First-principles data

single In adatom on a free-standing pristine 1H-TaS2 monolayer
functional: r²SCAN+rVV10 on rev-vdW-DF2 geometries
remark: not checked against measurements; noisy, as this method makes the sheet falsely magnetic
through-sheet diffusion barrier from where the atom lands: 5.72 eV

lone zinc adatom on suspended monolayer 1H-TaS2 with a tantalum monovacancy
functional: RPBE on rev-vdW-DF2 geometries
remark: not checked against measurements; a trap on the path costs more to leave; leaving the opening costs more
through-sheet diffusion barrier from where the atom lands: 0.23 eV